At the optPBE-vdW level, Ag6Sr2Ba [P6/mmm, #191] shows a density of electronic states g(E) within roughly 0.4 eV on either side of the Fermi level of 0.404 states/eV per atom.
According to HISS+SOC, a substitutional Si impurity at the Al site (site 2 of 3) in Al6Ga2Sr [P4/mmm, #123] (1 out of 24) has a density of electronic states g(E) within roughly 0.4 eV on either side of the Fermi level of 0.354 states/eV per atom.
At the BLYP level, GaIrMn2 [P4/mmm, #123] (remark: not the ground state; doubtful: the average over energy may be far from the value at the Fermi level itself, and can even change the other way) shows a density of electronic states g(E) within roughly 0.4 eV on either side of the Fermi level of 0.854 states/eV per atom and a spin polarization near E_F of 4.75 %.
According to HSE06, ordered CaPd2Sn0.5Si1.5 [P-4m2, #115] has a density of electronic states g(E) within roughly 0.4 eV on either side of the Fermi level of 0.377 states/eV per atom.
At the LDA level, neutral Te on the Hf site (11-fold site) in PtHf6Te2 [P31m, #157] (simulation box of 27 atoms) shows a density of electronic states g(E) within roughly 0.4 eV on either side of the Fermi level of 0.659 states/eV per atom.
According to r2SCAN, NiIrO4 [I41md, #109] has a density of electronic states g(E) within roughly 0.4 eV on either side of the Fermi level of 0.455 states/eV per atom, a spin polarization near E_F of 15.61 % and a largest local spin magnetic moment μ_spin of 1.098 μ_B.
At the PBEsol level, P substituting for O in BaW4O12 [Im-3m] (1 in 24) shows a density of electronic states g(E) within roughly 0.4 eV on either side of the Fermi level of 0.194 states/eV per atom.
At the WC level, Hf substituting for Ti (next to 7 Al and 7 Ti) in Ti3Al2 [R-3m] (1 in 21) shows a density of electronic states g(E) within roughly 0.4 eV on either side of the Fermi level of 0.926 states/eV per atom, a spin polarization near E_F of -0.90 %, a total spin moment per cell of 7.365 μ_B and a largest local spin magnetic moment μ_spin of 0.529 μ_B.
At the r2SCAN level, a substitutional vanadium impurity at the Ti site in Al5Ti2 [I4/mmm, #139] (1 out of 10) shows a density of electronic states g(E) within roughly 0.4 eV on either side of the Fermi level of 0.655 states/eV per atom.
At the PBEsol level, a neutral Y vacancy in YNi3Si2 [P63/mmc] (36-atom cell) shows a density of electronic states g(E) within roughly 0.4 eV on either side of the Fermi level of 0.582 states/eV per atom.
At the PBEsol level, a neutral Rh self-interstitial in perovskite-type Rh3ScB (simulation box of 35 atoms) shows a density of electronic states g(E) within roughly 0.4 eV on either side of the Fermi level of 0.559 states/eV per atom.
According to vdW-DF3-opt1, Zn substituting for Ga (5-fold site) in SrPtCuGa2 [P4/nmm] (25% Zn) has a density of electronic states g(E) within roughly 0.4 eV on either side of the Fermi level of 0.453 states/eV per atom.
At the r2SCAN level, Ag4Pt11Ir [Amm2, #38] (near configuration) shows a density of electronic states g(E) within roughly 0.4 eV on either side of the Fermi level of 0.798 states/eV per atom and a defect–defect interaction energy (negative if attractive) of -0.090 eV.
According to PBEsol, a substitutional Ag impurity at the Pd site in PdLa [Pnma, #62] (1 out of 16) has a density of electronic states g(E) within roughly 0.4 eV on either side of the Fermi level of 0.765 states/eV per atom.
At the SOGGA level, a neutral Ge vacancy (next to 5 Mo and 5 W) in W5Mo5Ge6 [P1] (32-atom cell) shows a density of electronic states g(E) within roughly 0.4 eV on either side of the Fermi level of 0.601 states/eV per atom.
At the HISS level, AgPdPtMg [Pmmm, #47] shows a density of electronic states g(E) within roughly 0.4 eV on either side of the Fermi level of 0.252 states/eV per atom.